{"compound": "triclinic RhAsP", "space_group": "P1, no. 1", "system": "V(P)× center (site 2 of 2), 36-atom cell", "method": "DFT-r2SCAN", "average outward movement of the atoms coordinating the defect site [angstrom]": -0.020, "maximum atomic displacement in the host lattice [angstrom]": 0.242}
{"compound": "hexagonal VNb₂Ta₂N₅", "space_group": "P6̄m2, no. 187", "method": "DFT-r2SCAN", "electronic density of states near the Fermi level (within about 0.4 eV) [states/eV per atom]": 0.109}
{"compound": "awaruite (FeNi₃)", "system": "(311) surface, 5.3 Å film", "method": "DFT (LDA)", "WF [eV]": 4.52}
{"compound": "hexagonal Ti₂Si", "space_group": "P6̄2m, no. 189", "system": "(101̄0) surface, 5.9 Å film", "method": "GAM", "WF [eV]": 3.87}
{"compound": "triclinic Sn₃Ge₂Si₂", "space_group": "P1, no. 1", "system": "Ge(Sn)× center (next to 3 Ge and 1 Sn), 28-atom cell, from the pure elements", "method": "PET-MAD-S 1.6 (machine-learned potential)", "formation enthalpy [eV]": -0.01}
{"compound": "PtPdAgB", "space_group": "R3m", "system": "(11-20) surface, 9.2 Å film", "method": "DFT-HSE06", "remark": "doubtful: it includes the strain energy of another functional's geometry", "E_surf [J/m²]": 1.41}
{"compound": "tetragonal V₂Sc₂GeSi", "space_group": "P4mm, no. 99", "system": "Sb(Ge) center, 1 in 4", "method": "r2SCAN+D3(BJ)-ATM", "electronic density of states near the Fermi level (within about 0.4 eV) [states/eV per atom]": 0.615, "spin polarization near the Fermi level [%]": 2.87, "total magnetic moment per cell [Bohr magnetons]": 4.851, "largest on-site spin moment [Bohr magnetons]": 0.280}
{"compound": "monoclinic SnCaP₂O₈", "space_group": "C2/m, no. 12", "system": "Sb(P) center, 1 in 6", "method": "DFT-HSE06", "computed maximum gap around the Fermi energy [eV]": 4.803, "computed energy of the lowest unoccupied state relative to the highest occupied state [eV]": 4.803}
{"compound": "monoclinic In₈P₆AsSb", "space_group": "Pm, no. 6", "system": "V(P)× center (site 4 of 6), 32-atom cell", "method": "r2SCAN+D3(BJ)", "computed energy of the lowest unoccupied state relative to the highest occupied state [eV]": 0.000}
{"compound": "tetragonal Rb₂TeBr₆", "space_group": "I4/m, no. 87", "system": "Se(Br) center (1-fold site), 1 in 24", "method": "DFT-r2SCAN", "total magnetic moment per cell [Bohr magnetons]": 1, "largest on-site spin moment [Bohr magnetons]": 0.203}
{"compound": "tetragonal Mg₂GePbP₄", "space_group": "I4̄, no. 82", "method": "MACE-MPA-0 (machine-learned potential)", "volume per atom [A^3/atom]": 24.7}
{"compound": "cubic Zn₂AgSc", "space_group": "F4̄3m, no. 216", "system": "V(Sc)× center, 32-atom cell, from the pure elements", "method": "PET-OMAD-S (machine-learned potential)", "formation enthalpy [eV]": 1.00}
{"compound": "monoclinic Hg₂SeS", "space_group": "P2₁/m, no. 11", "method": "mTASK", "directionally averaged hole effective mass (harmonic mean) [m₀]": 0.794}
{"compound": "cubic BiRhSe", "space_group": "P2₁3, no. 198", "system": "(001) surface, 12.6 Å film", "method": "r2SCAN+D3(BJ)-ATM", "electron affinity [eV]": 4.49}
{"compound": "6H-ZnS", "space_group": "P63mc", "system": "Te substituting for Zn (site 2 of 3), 1 in 24", "method": "DFT-r2SCAN", "cell parameter a [angstrom]": 3.835, "c-axis length [angstrom]": 18.92, "average bond length at the dopant site (4 nearest neighbors) [angstrom]": 2.751, "change in average atomic volume [%]": 2.292}
{"compound": "Cu₂Ag₂TeO₆", "system": "(010) slab, about 9 Å thick (on the ordered crystal's own axes), with Cr for the outermost Cu", "method": "DFT-PBEsol", "net spin moment [Bohr magnetons per atom]": 0.27}
{"compound": "Hf4TiZn5", "space_group": "P4/mmm", "system": "(101) surface, 12.6 Å film", "method": "DFT (LDA)", "WF [eV]": 3.58}
{"compound": "monoclinic Pt₄V", "space_group": "C2/m, no. 12", "system": "Mn(V) center, 1 in 6", "method": "DFT-PBEsol", "electronic density of states near the Fermi level (within about 0.4 eV) [states/eV per atom]": 1.125, "spin polarization near the Fermi level [%]": -0.62, "total magnetic moment per cell [Bohr magnetons]": 1.998, "largest on-site spin moment [Bohr magnetons]": 3.295}
{"compound": "tetragonal AlLa₅Se₈", "space_group": "I4̄, no. 82", "system": "V(La)× center (site 1 of 2), 28-atom cell, from the pure elements", "method": "DFT-PBEsol", "remark": "doubtful", "formation enthalpy [eV]": 4.00}
{"compound": "tetragonal In₂Ti₆N", "space_group": "P4/mmm, no. 123", "method": "MN15-L", "electronic density of states near the Fermi level (within about 0.4 eV) [states/eV per atom]": 1.041}
{"compound": "tetragonal Ir₂LaB₂C", "space_group": "I4/mmm, no. 139", "system": "(100) surface, 9.6 Å film", "method": "rev-vdW-DF2", "electronic density of states near the Fermi level (within about 0.2 eV) [states/eV per atom]": 0.433}
{"compound": "rhombohedral Sb₂STe₂", "space_group": "R3̄m, no. 166", "system": "free-standing 2D crystal, 1 layer", "method": "HISS", "computed direct band gap [eV]": 1.516, "directionally averaged hole effective mass (harmonic mean) [m₀]": 0.261}
{"compound": "tetragonal Bi₂EuO₄Cl", "space_group": "P4/mmm, no. 123", "system": "Bi(Eu)× center, 32-atom cell", "method": "DFT-PBEsol", "electronic density of states near the Fermi level (within about 0.4 eV) [states/eV per atom]": 0.530, "spin polarization near the Fermi level [%]": 97.92, "total magnetic moment per cell [Bohr magnetons]": 18, "largest on-site spin moment [Bohr magnetons]": 6.069}
{"compound": "monoclinic Sn₂Ge₄SeTe₅", "space_group": "Pm, no. 6", "method": "DFT-HSE06", "computed maximum gap around the Fermi energy [eV]": 0.346, "computed energy of the lowest unoccupied state relative to the highest occupied state [eV]": 0.346}